VF5 (vanadium(V) fluoride) (Pnma, No. 62) by r2SCAN+rVV10 shifted to the HSE06 gap => photon energy at which the direct absorption coefficient reaches 1 μm⁻¹ 5.18 eV, calculated excess of the optical onset over the energy gap 0.39 eV, photon energy at which the direct absorption coefficient reaches 10 μm⁻¹ 5.27 eV, α_dir(589 nm) 0.00 per μm, maximum theoretical PV efficiency for a 0.5-micrometer-thick absorber (direct absorption only) 0.0 %
CaGe(SO4)3 (R3c, No. 161) by r2SCAN shifted to the HSE06 gap => photon energy at which the direct absorption coefficient reaches 1 μm⁻¹ 5.37 eV, calculated excess of the optical onset over the energy gap 0.68 eV, photon energy at which the direct absorption coefficient reaches 10 μm⁻¹ 7.28 eV, α_dir(589 nm) 0.00 per μm, maximum theoretical PV efficiency for a 0.5-micrometer-thick absorber (direct absorption only) 0.0 %
KTlFe2Cl8 (C2/m) by r2SCAN+U+rVV10 shifted to the HSE06 gap => photon energy at which the direct absorption coefficient reaches 1 μm⁻¹ 3.40 eV, calculated excess of the optical onset over the energy gap 0.08 eV, photon energy at which the direct absorption coefficient reaches 10 μm⁻¹ 3.53 eV, α_dir(589 nm) 0.00 per μm, maximum theoretical PV efficiency for a 0.5-micrometer-thick absorber (direct absorption only) 1.7 %
Ba2PuO3N (Immm, No. 71) by r2SCAN shifted to the HSE06 gap => photon energy at which the direct absorption coefficient reaches 1 μm⁻¹ 3.02 eV, calculated excess of the optical onset over the energy gap 0.24 eV, photon energy at which the direct absorption coefficient reaches 10 μm⁻¹ 4.18 eV, α_dir(589 nm) 0.00 per μm, maximum theoretical PV efficiency for a 0.5-micrometer-thick absorber (direct absorption only) 3.8 %
KAuI2 (potassium diiodoaurate(I)) (R-3m, No. 166) by r2SCAN shifted to the HSE06 gap + SOC => photon energy at which the direct absorption coefficient reaches 1 μm⁻¹ 4.31 eV, calculated excess of the optical onset over the energy gap 0.63 eV, photon energy at which the direct absorption coefficient reaches 10 μm⁻¹ 4.74 eV, α_dir(589 nm) 0.00 per μm, maximum theoretical PV efficiency for a 0.5-micrometer-thick absorber (direct absorption only) 0.0 %
Eu(SH)Br (P63mc, No. 186) by r2SCAN+rVV10 shifted to the HSE06 gap => photon energy at which the direct absorption coefficient reaches 1 μm⁻¹ 2.90 eV, calculated excess of the optical onset over the energy gap 0.08 eV, photon energy at which the direct absorption coefficient reaches 10 μm⁻¹ 3.14 eV, α_dir(589 nm) 0.00 per μm, maximum theoretical PV efficiency for a 0.5-micrometer-thick absorber (direct absorption only) 5.6 %
tetragonal potassium hexabromotellurate(IV) by r2SCAN+rVV10 shifted to the HSE06 gap => photon energy at which the direct absorption coefficient reaches 1 μm⁻¹ 2.97 eV, calculated excess of the optical onset over the energy gap 0.26 eV, photon energy at which the direct absorption coefficient reaches 10 μm⁻¹ 3.03 eV, α_dir(589 nm) 0.00 per μm, maximum theoretical PV efficiency for a 0.5-micrometer-thick absorber (direct absorption only) 4.4 %
C7H12ClNO6 (P-1, No. 2) by r2SCAN+rVV10 shifted to the HSE06 gap => photon energy at which the direct absorption coefficient reaches 1 μm⁻¹ 4.15 eV, calculated excess of the optical onset over the energy gap 0.13 eV, photon energy at which the direct absorption coefficient reaches 10 μm⁻¹ 4.33 eV, α_dir(589 nm) 0.00 per μm, maximum theoretical PV efficiency for a 0.5-micrometer-thick absorber (direct absorption only) 0.0 %
C6H18Cl2N18NiO4 (P3) by r2SCAN+rVV10 shifted to the HSE06 gap => photon energy at which the direct absorption coefficient reaches 1 μm⁻¹ 5.48 eV, calculated excess of the optical onset over the energy gap 0.03 eV, photon energy at which the direct absorption coefficient reaches 10 μm⁻¹ 6.60 eV, α_dir(589 nm) 0.00 per μm, maximum theoretical PV efficiency for a 0.5-micrometer-thick absorber (direct absorption only) 0.0 %
SrMn3Br8 (R-3m, No. 166) by r2SCAN+U+rVV10 shifted to the HSE06 gap => photon energy at which the direct absorption coefficient reaches 1 μm⁻¹ 5.02 eV, calculated excess of the optical onset over the energy gap 0.54 eV, photon energy at which the direct absorption coefficient reaches 10 μm⁻¹ 5.54 eV, α_dir(589 nm) 0.00 per μm, maximum theoretical PV efficiency for a 0.5-micrometer-thick absorber (direct absorption only) 0.0 %
LiSrLuS3 (C2/m) by r2SCAN shifted to the HSE06 gap => photon energy at which the direct absorption coefficient reaches 1 μm⁻¹ 3.30 eV, calculated excess of the optical onset over the energy gap 0.64 eV, photon energy at which the direct absorption coefficient reaches 10 μm⁻¹ 4.08 eV, α_dir(589 nm) 0.00 per μm, maximum theoretical PV efficiency for a 0.5-micrometer-thick absorber (direct absorption only) 2.1 %
Sb2O2S (P21/m) by r2SCAN+rVV10 shifted to the HSE06 gap => photon energy at which the direct absorption coefficient reaches 1 μm⁻¹ 3.06 eV, calculated excess of the optical onset over the energy gap 0.09 eV, photon energy at which the direct absorption coefficient reaches 10 μm⁻¹ 3.78 eV, α_dir(589 nm) 0.00 per μm, maximum theoretical PV efficiency for a 0.5-micrometer-thick absorber (direct absorption only) 3.7 %
SrSF (C2/m, No. 12) by r2SCAN shifted to the HSE06 gap => photon energy at which the direct absorption coefficient reaches 1 μm⁻¹ 4.00 eV, calculated excess of the optical onset over the energy gap 0.07 eV, photon energy at which the direct absorption coefficient reaches 10 μm⁻¹ 4.36 eV, α_dir(589 nm) 0.00 per μm, maximum theoretical PV efficiency for a 0.5-micrometer-thick absorber (direct absorption only) 0.0 %
NaTl5I6 (C2/m, No. 12) by r2SCAN+rVV10 shifted to the HSE06 gap => photon energy at which the direct absorption coefficient reaches 1 μm⁻¹ 3.04 eV, calculated excess of the optical onset over the energy gap 0.17 eV, photon energy at which the direct absorption coefficient reaches 10 μm⁻¹ 3.61 eV, α_dir(589 nm) 0.00 per μm, maximum theoretical PV efficiency for a 0.5-micrometer-thick absorber (direct absorption only) 3.9 %
FeF4 (P21/c) by r2SCAN+U+rVV10 shifted to the HSE06 gap => photon energy at which the direct absorption coefficient reaches 1 μm⁻¹ 3.44 eV, calculated excess of the optical onset over the energy gap 0.27 eV, photon energy at which the direct absorption coefficient reaches 10 μm⁻¹ 3.93 eV, α_dir(589 nm) 0.00 per μm, maximum theoretical PV efficiency for a 0.5-micrometer-thick absorber (direct absorption only) 1.2 %
Mn(AsF6)2 (manganese(II) hexafluoroarsenate) (P-1, No. 2) by r2SCAN+U+rVV10 shifted to the HSE06 gap => photon energy at which the direct absorption coefficient reaches 1 μm⁻¹ 5.93 eV, calculated excess of the optical onset over the energy gap 0.50 eV, photon energy at which the direct absorption coefficient reaches 10 μm⁻¹ 6.32 eV, α_dir(589 nm) 0.00 per μm, maximum theoretical PV efficiency for a 0.5-micrometer-thick absorber (direct absorption only) 0.0 %
Rb2Zn3(P2O7)2 (P21) by r2SCAN shifted to the HSE06 gap => photon energy at which the direct absorption coefficient reaches 1 μm⁻¹ 7.00 eV, calculated excess of the optical onset over the energy gap 0.78 eV, photon energy at which the direct absorption coefficient reaches 10 μm⁻¹ 7.85 eV, α_dir(589 nm) 0.00 per μm, maximum theoretical PV efficiency for a 0.5-micrometer-thick absorber (direct absorption only) 0.0 %
Al3CrO6 (R3, No. 146) by r2SCAN+U shifted to the HSE06 gap => photon energy at which the direct absorption coefficient reaches 1 μm⁻¹ 5.70 eV, calculated excess of the optical onset over the energy gap 0.08 eV, photon energy at which the direct absorption coefficient reaches 10 μm⁻¹ 6.91 eV, α_dir(589 nm) 0.00 per μm, maximum theoretical PV efficiency for a 0.5-micrometer-thick absorber (direct absorption only) 0.0 %
Ba3CaSb2O9 (C2/c, No. 15) by r2SCAN shifted to the HSE06 gap => photon energy at which the direct absorption coefficient reaches 1 μm⁻¹ 5.70 eV, calculated excess of the optical onset over the energy gap 0.44 eV, photon energy at which the direct absorption coefficient reaches 10 μm⁻¹ 6.20 eV, α_dir(589 nm) 0.00 per μm, maximum theoretical PV efficiency for a 0.5-micrometer-thick absorber (direct absorption only) 0.0 %
C15H18NOP (P21, No. 4) by r2SCAN+rVV10 shifted to the HSE06 gap => photon energy at which the direct absorption coefficient reaches 1 μm⁻¹ 4.13 eV, calculated excess of the optical onset over the energy gap 0.07 eV, photon energy at which the direct absorption coefficient reaches 10 μm⁻¹ 4.28 eV, α_dir(589 nm) 0.00 per μm, maximum theoretical PV efficiency for a 0.5-micrometer-thick absorber (direct absorption only) 0.0 %
Na2LiF3 (Immm, No. 71) by r2SCAN shifted to the HSE06 gap => photon energy at which the direct absorption coefficient reaches 1 μm⁻¹ 9.16 eV, calculated excess of the optical onset over the energy gap 0.03 eV, photon energy at which the direct absorption coefficient reaches 10 μm⁻¹ 9.54 eV, α_dir(589 nm) 0.00 per μm, maximum theoretical PV efficiency for a 0.5-micrometer-thick absorber (direct absorption only) 0.0 %
Cs(HF)(H2PO4) (Pbca, No. 61) by r2SCAN shifted to the HSE06 gap => photon energy at which the direct absorption coefficient reaches 1 μm⁻¹ 8.58 eV, calculated excess of the optical onset over the energy gap 1.10 eV, photon energy at which the direct absorption coefficient reaches 10 μm⁻¹ 9.26 eV, α_dir(589 nm) 0.00 per μm, maximum theoretical PV efficiency for a 0.5-micrometer-thick absorber (direct absorption only) 0.0 %
InTaO4 (indium orthotantalate) (I41md, No. 109) by r2SCAN shifted to the HSE06 gap => photon energy at which the direct absorption coefficient reaches 1 μm⁻¹ 5.13 eV, calculated excess of the optical onset over the energy gap 0.74 eV, photon energy at which the direct absorption coefficient reaches 10 μm⁻¹ 5.58 eV, α_dir(589 nm) 0.00 per μm, maximum theoretical PV efficiency for a 0.5-micrometer-thick absorber (direct absorption only) 0.0 %
LiYW2O8 (lithium yttrium double tungstate) (P2/c, No. 13) by r2SCAN shifted to the HSE06 gap => photon energy at which the direct absorption coefficient reaches 1 μm⁻¹ 5.28 eV, calculated excess of the optical onset over the energy gap 0.16 eV, photon energy at which the direct absorption coefficient reaches 10 μm⁻¹ 5.36 eV, α_dir(589 nm) 0.00 per μm, maximum theoretical PV efficiency for a 0.5-micrometer-thick absorber (direct absorption only) 0.0 %